DFT results

We ran scalar-relativistic ωB97M-V on an isolated pair of neutral K and Y atoms (lowest electronic state found, head-on collision, by centre-of-mass energy) (remark: not checked against measurements) and found that its closest-approach distance at 1 eV is 2.508 Å, its closest-approach distance at 3 eV is 2.134 Å, its closest-approach distance at 10 eV is 1.763 Å, its closest-approach distance at 30 eV is 1.431 Å, its closest-approach distance at 100 eV is 1.089 Å and its closest-approach distance at 300 eV is 0.816 Å.
We ran LAK ΔSCF on r2SCAN geometries on an In atom (with a share of the trapped electrons; neighbours O at 2.12, 2.16 and 2.32 Å; nearest metal In at 2.82 Å; 2.87 Å from the defect) at interstitial H (charge -1; as a hydroxyl; nearest metals In at 2.4 Å, In at 2.6 Å, In at 2.6 Å, In at 2.9 Å and In at 3.0 Å) in amorphous In-Zn oxide (In:Zn = 5:1) (remark: not checked against measurements; a learned potential made the glass; it may ionize in a larger cell; metals trap two of the electrons, and in HSE06 such forms are almost never as stable as charge +1; includes a lasting rearrangement of the glass; without the cell's charged background, about 0.2 eV higher per unit of positive charge) and found that its In 3d core-level shift (CLS) from the mean In binding energy in the pristine film is -0.15 eV.
We ran scalar-relativistic ωB97M-V on a two-atom system of uncharged Mo and Xe in free space (CM-frame energies, classical scattering off the repulsive wall of the lowest electronic state found) (remark: not checked against measurements) and found that its momentum-transfer cross section at 100 eV is 5.79 Å², its momentum-transfer cross section at 300 eV is 3.61 Å², its momentum-transfer cross section at 1000 eV is 1.96 Å² and its momentum-transfer cross section at 3000 eV is 1.05 Å².
When NH2/NH-bearing a-Si3N4 + 1.7 HCl(ads)/nm² in a rearranged geometry (surface area of 1.16 nm² per cell) is calculated with rev-vdW-DF2//r2SCAN+rVV10 (remark: a rebuilt layer, which a real surface needn't reach; one patch of a glass that a learned potential made), the vacuum potential energy step change from the unmodified surface, relative to the deep-slab potential is 0.50 eV.
We ran r2SCAN+rVV10 on a shorted Hf0.5Zr0.5O2-based FeCAP (Pca21 phase, (001) orientation) with CoSi2(001) electrodes terminated by cobalt (8 cation planes thick, ordered alloy, fluorite-type CoSi2 strained to fit the film, abrupt single-domain model, polarization counted from cubic fluorite, polarized from bottom to top, with one O vacancy in the outermost layer at the top interface, one per 53 Å², neutral cell, planes counted from the interface that the polarization points away from) (remark: not checked against measurements; the electrode is strained by up to 5.1%) and found that its N(E_F) in cation plane 7 is 0.018 per eV per cation and its N(E_F) in cation plane 8 is 0.19 per eV per cation.
When Ni substituting for Si in 4H-silicon carbide (lowest formation energy configuration for each q) is calculated with HSE (remark: not checked against measurements), the relaxation volume in charge state -2 with the Fermi level at the valence band maximum is 4.9 Å3, the relaxation volume in charge state -2 with the Fermi level at the conduction band minimum is 4.2 Å3, the dE_f/dε_∥ ((001) biaxial strain, tension positive, charge state -2, E_F = E_VBM) is -30 meV/% and the strain derivative of the defect formation energy under uniaxial tension along [100], charge state -2, Fermi level at the VBM is -12 meV/%.
We ran ωB97M-V//ωB97X-D3(BJ) on the gas-phase abstraction IrCl3 + H → IrCl2 + HCl (remark: this method missed its lab check on activation energies; strong spin-orbit coupling is left out) and found that its ΔH‡(298 K) from separated reactants on the quartet surface is -159.2 kJ/mol.
We ran PBEsol ΔSCF on r2SCAN+rVV10 geometries on an F atom (in a molecule with no bond to the surface; bonded to Cl; one of 2 alike) of intact adsorbed ClF3 on amorphous Al2O3 surface with F at an areal density of 7.2 atoms/nm² (adsorption density 0.90 nm⁻²) (remark: not checked against measurements; one small patch, and a learned potential made the glass; the surface is metastable, as it has a lower form; partly dissociated, with a bond stretched by over 18%; a bond of the surface opens; less sure, as electrons probably drifted into a level that the hole pulls down) and found that its F 1s BE relative to that of F bound to Cl in ClF3 vapor (1.71 Å from the adjacent heavy atom) is 1.37 eV.
We ran HSE06 on r2SCAN geometries on an O atom (bonded to 2 In and 1 Ga; 2.65 Å from the defect) at an O vacancy (charge +2; the missing O was bonded to 1 In and 2 Ga; nearest metals In at 2.2 Å, Ga at 2.7 Å, Ga at 2.8 Å, In at 3.3 Å and Ga at 3.5 Å) in non-crystalline In–Ga–Zn oxide with [In]:[Ga]:[Zn] = 1:4:1 (remark: such values missed their lab check; a learned potential made the glass) and found that its oxygen-17 quadrupolar coupling C_Q is 5.79 MHz.
When the gas-phase reaction S(NH2)2 → S(NH2) + NH2 is calculated with PBE0-D3(BJ), the S-N internuclear distance to the outgoing ligand in the undissociated reactant is 1.672 Å, the total WMBO to the leaving ligand is 0.99, the relaxed bond stiffness (inverse compliance) of the bond being cleaved is 337 N/m, the Bader fragment charge of the leaving ligand before dissociation is -0.47 e and the electronic dissociation energy to unrelaxed fragments is 277 kJ/mol.
When an O atom (neighbours In at 2.05 Å (which has 5 O), In at 2.15 Å (5 O), In at 2.31 Å (6 O), In at 2.54 Å (6 O); 2.59 Å from the defect) at an O vacancy (charge +2; the missing O was bonded to 3 In and 1 Zn; nearest metals In at 2.4 Å, In at 2.5 Å, Zn at 2.7 Å, In at 2.9 Å and Zn at 3.1 Å) in amorphous In-Ga-Zn oxide (In:Ga:Zn = 5:1:6) is calculated with HSE06 ΔSCF on r2SCAN geometries (remark: not checked against measurements; a learned potential made the glass; without the cell's charged background, about 0.2 eV higher per unit of positive charge), the O 1s core-level shift (CLS) from the mean O binding energy in the pristine film is 0.53 eV.
We ran DD-PBE0 on r2SCAN+rVV10 geometries on Ba-substituted perovskite SrTiO3 (4 Ba on Sr sites per 8 formula units) (one quasi-random cell, (001) film at -2% biaxial strain, space group P42mc) (remark: not checked against measurements; for one orientation of the dopants) and found that its calculated E_g is 3.41 eV.
We ran r²SCAN on vanadium on an aluminum site at an antiphase domain boundary lying on (110) in nickel monoaluminide (Pm-3m) (displacement vector 1/2[1-11], after lateral displacement from the ideal structure) and found that its Q_Bader(V), site nearest the fault plane is 0.96 e, its distance between vanadium and its closest atom, for V on the site nearest the fault plane is 2.435 Å, its net atomic charge of V from Bader analysis, far from the fault is 1.08 e, its shortest bond length of V in the bulk-like region away from the fault is 2.444 Å and its V_rel (far from the fault) is 1.0 Å3.
We ran harmonic transition-state theory on RPBE//rev-vdW-DF2 on the reaction CH2N* → CH2* + N* on N/Ti-terminated TiN(100) (remark: a much lower path may exist) and found that its base-10 logarithm of the forward reaction rate constant in s⁻¹ at 200 °C is -19.2, its base-10 logarithm of the forward reaction rate constant in s⁻¹ at 300 °C is -13.7, its base-10 logarithm of the forward reaction rate constant in s⁻¹ at 400 °C is -9.9 and its log10 k_b (s⁻¹ per site, unit coverages) at 300 °C is 8.0.
When a P atom (bonded to 3 H, and to Mo of the surface) of intact adsorbed PH3 on clean Mo(110) (adsorption density 0.89 nm⁻²) is calculated with r2SCAN on r2SCAN+rVV10 geometries (remark: at best metastable, as a reacted form is lower), the P Bader charge (ground state) is 1.06 e, the Bader charge on P in the core-hole state, including the charge of the hole is 0.02 e and the extra electrons in the adsorbate's Bader volumes with the core hole relative to the ground state (overestimate of charge transfer) is 0.78.
We ran ωB97M-V//ωB97X-D3(BJ) on gaseous Zr(SH) (name: (sulfanyl)zirconium) (remark: a ground state's spin is unsure) and found that its weight of Zr-centered 4d orbitals in the vertical-ionization hole orbital is 66 %, its weight of Zr-centered 5s orbitals in the vertical-ionization hole orbital is 26 %, its vacated-MO fraction outside the free atoms' occupied AO shells (vertical ionization) is 5 % and its RMS radius of the orbital vacated by vertical ionization is 1.7 Å.
When a Ga atom (with a share of the trapped electrons; neighbours O at 1.98, 2.04, 2.04 and 2.05 Å; nearest metal Ga at 2.56 Å; 1.64 Å from the defect) at an O vacancy (charge 0; the missing O was bonded to 3 Ga; nearest metals Ga at 1.5 Å, Ga at 1.6 Å, Ga at 2.3 Å, In at 3.1 Å and Ga at 3.4 Å) in amorphous indium-gallium oxide (1:5 In:Ga) is calculated with r²SCAN (remark: not checked against measurements; a learned potential made the glass; with the core hole its sign may differ), the ΔE_B(Ga 1s, initial state) with respect to the pristine-film Ga average is 0.47 eV and the Ga 1s BE shift (initial state only, same atom, defective minus pristine) is 0.12 eV.
When H at the Σ5 (210)[001] symmetric tilt grain boundary in bcc W (one solute atom per 0.90 nm²) is calculated with RPBE (remark: only its sign in r2SCAN was checked against measurements), the free-surface minus interface segregation energy per solute atom (Rice-Wang, negative = embrittling), with the most stable site on either fracture surface is -0.88 eV.
When (Y, W) co-doped rutile TiO2 with 2 Y and 1 W on Ti sites in 8 formula units (most stable configuration found, fully relaxed cell, orthorhombic Imm2) is calculated with r2SCAN+rVV10 (remark: not checked against measurements), the effective coordination number of W is 4, the largest deviation of W from its ideal lattice site is 0.38 Å, the mean Y–X distance (X = bonded atom) is 2.224 Å, the minimum bond length around Y is 2.189 Å, the effective coordination number of Y is 6 and the largest deviation of Y from its ideal lattice site is 0.21 Å.
When Ti-substituted GaN in the rocksalt structure (cation-site occupancy: 12.5% Ti, 4.17% compensating vacancies) (fully relaxed, single Ga40Ti6N48 SQS) is calculated with GGA-PBEsol (remark: the same calculation in r2SCAN+rVV10 missed its lab check), the energy difference from the wurtzite phase, E − E_wurtzite is 598.2 meV per formula unit.
We ran PBE0-D3(BJ)//ωB97X-D3(BJ) on electron-impact ion-pair formation from gas-phase BCl2(OH) yielding BCl2⁺ and OH⁻ (remark: not checked against measurements) and found that its thermodynamic threshold energy at 0 K is 11.99 eV.
When an IrAl(110)/Pca2_1-Hf0.5Zr0.5O2(001)/IrAl(110) heterostructure under short-circuit boundary conditions (8 cation planes thick, ordered alloy, CsCl-type IrAl strained to fit the film, abrupt single-domain model, polarization counted from cubic fluorite, polarized from bottom to top, with one O vacancy in the outermost layer at the bottom interface, one per 79 Å², neutral cell, planes counted from the interface that the polarization points away from) is calculated with r2SCAN+rVV10 (remark: not checked against measurements), the N(E_F) in cation plane 7 is 0.0040 per eV per cation and the N(E_F) in cation plane 8 is 0.066 per eV per cation.
When the CH3C(C)C(CH3)CHO + O → CH3C(C)C(CH3)CO + OH reaction with all species adsorbed on Ru(10-15) is calculated with RPBE//rev-vdW-DF2 (remark: not checked against measurements), the surface reaction energy ΔE, each adsorbate in its own cell is 0.02 eV.
We ran rev-vdW-DF2//r2SCAN+rVV10 on Cl adsorbed on clean Al(110), coverage 4.4 nm⁻² (surface area of 0.90 nm² per cell) (remark: r2SCAN+rVV10 missed its lab check on level shifts) and found that its work function (WF) is 5.25 eV and its change in work function from the unmodified surface is 1.00 eV.